{"compound": "α-cristobalite SiO2(101) with a single-silanol density of 4.9 nm⁻²", "system": "loss peak (mostly the O-H stretch of hydrogen-bonded OH bonded to Si; the higher in wavenumber of 2 such) in the infrared difference spectrum (after less before, reacting groups only, field normal to the surface, 20 cm-1 line width) of the step Hf-O-H* + InMe3 → Hf-O-InMe2* + CH4 (earlier: HfCl4 binds at O-H and loses Cl as HCl, then H2O replaces the grafted group's Cl with OH, releasing HCl (three times)), simulation cell of 1.6 nm²", "method": "r2SCAN+rVV10", "remark": "such values missed their lab check in r2SCAN+rVV10; the product may have lower forms", "harmonic wavenumber [cm-1]": 3359}